{"formula": "heterogenite-3R (cobalt oxyhydroxide)", "xc": "PBEsol", "calculated least direct gap [eV]": 0.91}